Calculated properties

## MoSb2O8 (P-1)
r2SCAN meta-GGA results
E_f: -1.6 eV per atom

## TmCuO2 (R-3m, No. 166)
r2SCAN meta-GGA results
E_f: -2.7 eV per atom

## NbMoN3 (Cmcm, No. 63)
r2SCAN meta-GGA results
E_f: -0.7 eV per atom

## LiSr2Mg2AlN4 (P21/c)
r2SCAN meta-GGA results
E_f: -1.0 eV per atom

## Li2CdSiSe4 (I-42m, No. 121)
HSE06+D3 results
E_f: -0.9 eV per atom

## Ba2ZrSi2 (Ibam)
r2SCAN+rVV10 results
E_f: -0.5 eV per atom

## Ti3Ga2Al (P4/mmm, No. 123)
r2SCAN meta-GGA results
E_f: -0.5 eV per atom

## Fe (Pmmm)
r2SCAN meta-GGA results
E_f: 0.1 eV per atom

## ordered Hf0.25Zr0.75O2 (I-42m, No. 121)
r2SCAN meta-GGA results
E_f: -3.7 eV per atom

## Zr5Ti4N10 (P-1, No. 2)
r2SCAN meta-GGA results
E_f: -1.8 eV per atom

## Os2TiSi (Fm-3m, No. 225)
r2SCAN meta-GGA results
E_f: -0.7 eV per atom

## ScHf8TiN12 (P2/m, No. 10)
r2SCAN meta-GGA results
E_f: -1.9 eV per atom